In3AlN2As2 (Cm, #8) by r2SCAN+rVV10 -> N(E) within ~0.4 eV of E_F 0.115 states/eV per atom
TaRuGe (P-6m2, #187), (11-20) facet, thickness t = 10.6 Å by DFT (r2SCAN) -> work function φ 4.6 eV
Cs4Cl3Br (I4/mmm) by hybrid DFT (HSE06) -> calculated direct gap E_g,dir 5.721 eV
La3PdSn3Ge2 (P31m, #157) by hybrid DFT (HSE06) -> N(E) within ~0.4 eV of E_F 0.476 states/eV per atom
Zr3Pd5 (P4/mmm, #123) by DFT (PBEsol) -> C33 282.6 GPa, C44 51.87 GPa, Poisson's ratio from the Hill-averaged bulk and shear moduli 0.350, longitudinal acoustic velocity (polycrystalline average) 4.966 km/s, transverse acoustic velocity v_T in polycrystalline form 2.385 km/s, Debye temperature Θ_D from the average sound velocity 309.7 K
NbBSe (R-3m, #166) by MS-PBEl -> calculated VBM–CBM gap 0.0 eV
VPd3 (Pm-3m), Bi substituting for V, 1 in 8 by MS-B86bl (remark: not the ground state) -> N(E) within ~0.4 eV of E_F 0.787 states/eV per atom, spin polarization P close to the Fermi level 50.38 %, cell spin magnetic moment 9.858 μ_B, largest local magnetic moment (spin contribution) 1.731 μ_B
HfV2B6 (P6/mmm, #191) by DFT (r2SCAN) -> N(E) within ~0.2 eV of E_F 0.370 states/eV per atom